- InGaAl4P6 (space group C222): PBE+D3 hole eff. mass (directional harmonic avg.) 0.300 mₑ
- K4HgP2 (space group R-3m): revTPSS theoretical width of the largest electronic gap close to E<sub>F</sub> 1.088 eV, theoretical occupied-unoccupied gap 1.088 eV
- MgO (space group Fm-3m), (001) surface plane, d<sub>slab</sub> = 6.3 Å: GGA-PBEsol mean nearest-neighbor separation 2.098 Å, extent of the slab's atomic coordinates along the surface normal 4.265 Å, minimum interatomic distance 2.087 Å
- B20 RuGe (space group P2<sub>1</sub>3), (001) surface plane, d<sub>slab</sub> = 7.2 Å: HSE work function φ 4.69 eV
- HfMoN2 (space group P-6m2), (11-20) surface, 8.9 Å film: GGA-PBE mean nearest-neighbor separation 2.123 Å, extent of the slab's atomic coordinates along the surface normal 7.596 Å, minimum interatomic distance 2.016 Å
- Au (space group Fm-3m), neutral O interstitial, 27-atom cell: GGA-PBEsol electronic DOS in a window of about ±0.4 eV centered on the Fermi energy 0.265 states/eV per atom
- zinc-blende AlAs (space group F-43m), (110) surface, 6.0 Å film: GGA-PBE theoretical energy gap 0.26 eV [experiment: bulk AlAs (F-43m): band gap = 2.17 eV (298 K)]
- In<sub>4</sub>AsP<sub>3</sub> (space group P-43m), neutral In antisite on the As site (In<sub>As</sub>), 32-atom host supercell, chemical potentials taken from the elemental phases: PET-OMat-S+D3(BJ) (machine-learned potential) defect formation energy 2.35 eV
- PdNiGe<sub>2</sub> (space group Pmn2<sub>1</sub>): GGA-PBEsol E<sub>form</sub> -0.40 eV per atom
- CdCl2-type CoCl2 (space group R-3m): HSE highest spin magnetic moment among all atomic sites 2.669 Bohr magnetons [experiment: ordered moment = 3.1 μB (rhombohedral, for Co, neutron diffraction)]
- LiAgTaNbO<sub>6</sub> (space group C2): HSE theoretical energy gap 3.86 eV
- Zn5S4Te (space group I-4m2), (100) surface, 4.0 Å film: SevenNet-l3i5 (machine-learned potential) surface energy 0.26 J m⁻²